GGA-PBEsol gives the (101̄0) facet of LaIrAl in P6̄2m (6.1 Å thin film) a mean density of states in a window of roughly ±0.2 eV centred on EF of 0.592 states/eV per atom.
r²SCAN gives CoCu₅Al₄ in C2/m a mean density of states in a window of roughly ±0.2 eV centred on EF of 0.343 states/eV per atom, a spin polarization around the Fermi energy of -25.99 % and a largest local magnetic moment (spin contribution) of 1.663 μ_B.
HISS+SOC predicts that HfAuAg in P4/nmm has a mean density of states in a window of roughly ±0.2 eV centred on EF of 0.408 states/eV per atom.
HSEsol+SOC predicts that a thin (001)-oriented layer of MgScNi (around 8 Å in thickness, indices relative to the ordered structure's axes, outermost Mg exchanged for Zn) has a mean density of states in a window of roughly ±0.2 eV centred on EF of 0.659 states/eV per atom.
DFT-LDA gives the (110) surface of CoPt2Cu in P4/mmm (3.8 Å film) a mean density of states in a window of roughly ±0.2 eV centred on EF of 1.258 states/eV per atom, a spin polarization around the Fermi energy of -55.84 % and a largest local magnetic moment (spin contribution) of 2.053 μ_B.
HISS gives the (112̄0) facet of Ni₂Sn in P6₃/mmc (8.5 Å thin film) a mean density of states in a window of roughly ±0.2 eV centred on EF of 0.416 states/eV per atom.
MGGAC predicts that the (112̄0) facet of Ag₂Al₇ in P3̄1m (10.2 Å thin film) has a mean density of states in a window of roughly ±0.2 eV centred on EF of 0.285 states/eV per atom.
r²SCAN predicts that the (110) facet of MnAgAl₂ in P4/mmm (5.9 Å thin film) (remark: doubtful) has a mean density of states in a window of roughly ±0.2 eV centred on EF of 0.450 states/eV per atom and a spin polarization around the Fermi energy of -28.43 %.
GGA-PBEsol gives the (100) surface of Ti2NbAl5 in I4/mmm (5.9 Å film) a mean density of states in a window of roughly ±0.2 eV centred on EF of 0.722 states/eV per atom.
GGA-PBEsol predicts that the (110) facet of ZrTi₂V₂N₅ in I4/mmm (6.4 Å thin film) has a mean density of states in a window of roughly ±0.2 eV centred on EF of 0.557 states/eV per atom and a largest local magnetic moment (spin contribution) of 0.640 μ_B.
MGGAC gives the (001) facet of IrBi₂ in C2/m (11.7 Å thin film) a mean density of states in a window of roughly ±0.2 eV centred on EF of 0.475 states/eV per atom.
HSE predicts that NbPdSi in P6̄2m has a mean density of states in a window of roughly ±0.2 eV centred on EF of 0.647 states/eV per atom.
v2-sregTM predicts that the (001) surface of Ta3Al in Cmcm (7.0 Å film) has a mean density of states in a window of roughly ±0.2 eV centred on EF of 0.923 states/eV per atom.
HSE predicts that the (110) surface of Nb2Mo2CN3 in P2/m (12.7 Å film) has a mean density of states in a window of roughly ±0.2 eV centred on EF of 0.285 states/eV per atom.
r²SCAN predicts that a thin (0001)-oriented layer of Y₄Ru₂Ag (around 8 Å in thickness, indices relative to the ordered structure's axes, outermost Y exchanged for La) has a mean density of states in a window of roughly ±0.2 eV centred on EF of 0.492 states/eV per atom.
HSE gives the (112̄0) facet of PtCu₆ in R3̄ (10.2 Å thin film) a mean density of states in a window of roughly ±0.2 eV centred on EF of 0.257 states/eV per atom.